Compound  Space group  System  Method  κ$_l$,avg (600 K, BTE, r2SCAN, mass of one element modified) [W/(m K)]  Largest principal value of the r2SCAN BTE lattice thermal conductivity tensor at 600 K with the mass of one element artificially altered [W/(m K)]  Minimum over directions of the lattice thermal conductivity κ$_l$ at 600 K from r2SCAN Boltzmann transport with mass substitution on one element [W/(m K)]  Lattice thermal conductivity anisotropy κ$_{max}$/κ$_{min}$ at 600 K with one element's mass changed (BTE, r2SCAN)  κ$_{lat}$ (avg., isotopically pure, 600 K, r2SCAN-BTE, mass of one element modified) [W/(m K)]  Average frequency-normalised phonon broadening at 600 K from Boltzmann transport in r2SCAN with a modified mass for one element [%]
GaGeO$_3$  P-31m  temperature: 600, mass of: O, mass: 71.0  Boltzmann equation in r²SCAN, with O's mass set to 71  7.71  8.82  5.48  1.61  7.74  2.10